Q: What does CCSD(T)//ωB97X-D3(BJ) give for the gas-phase dissociative electron attachment e⁻ + InH3(NHMe2) → InH3⁻ + HNMe2 (remark: not checked against measurements)?
A: The thermodynamic threshold (T = 0 K) is 0.39 eV.